Simulation summary

r²SCAN+rVV10 predicts that pyrrole adsorbed on bare Co(0001) (coverage 1.19 per nm², intact) has a shortest bond from adsorbate C to surface Co of 2.08 Å, a shortest bond from adsorbate N to surface Co of 2.02 Å, a largest change in C-N bond length on adsorption of 0.073 Å, a largest change in C-C bond length on adsorption of 0.060 Å and a largest change in N-H bond length on adsorption of 0.010 Å.
rev-vdW-DF2 gives CH3C(O)CHC(CH2)O adsorbed on Co/Si-terminated CoSi(100) a shortest bond from adsorbate C to surface Co of 2.06 Å, a shortest bond from adsorbate O to surface Si of 1.71 Å, a longest C-C bond length within the adsorbate of 1.49 Å and a longest C-O bond length within the adsorbate of 1.40 Å.